Simulation summary

According to PET-OMAD-S+D3(BJ) (machine-learned potential), Hf3TiS2Se6 in C2 (remark: without LO-TO splitting) has a top zone-centre optical mode of 315 cm-1.
According to PET-OMAD-S (machine-learned potential), Mg4IrPtIn2 intermetallic in P-6m2 (remark: without LO-TO splitting) has a top zone-centre optical mode of 311 cm-1.
At the PET-OMat-S (machine-learned potential) level, TaNbMoMn intermetallic in P4mm (remark: without LO-TO splitting) shows a top zone-centre optical mode of 262 cm-1.
According to vdW-DF-cx, the strontium zinc oxide SrZnO2 in R-3m (remark: without LO-TO splitting) has a top zone-centre optical mode of 748 cm-1.
According to MACE-MPA-0 (machine-learned potential), Mo5Ag in P2/m (remark: without LO-TO splitting) has a top zone-centre optical mode of 189 cm-1.
At the MACE-MPA-0 (machine-learned potential) level, the magnesium zinc nitride Mg2ZnN2 in C2/m (remark: doubtful: it relaxed to a cell whose proportions differ from the given one's by over 8%; without LO-TO splitting) shows a top zone-centre optical mode of 574 cm-1.
According to PBEsol, CoPt3 in P4/mmm (remark: without LO-TO splitting) has a top zone-centre optical mode of 254 cm-1.
According to PET-MAD-S 1.6 (machine-learned potential), Zr4PdAu intermetallic in P4/mmm (remark: without LO-TO splitting) has a top zone-centre optical mode of 213 cm-1.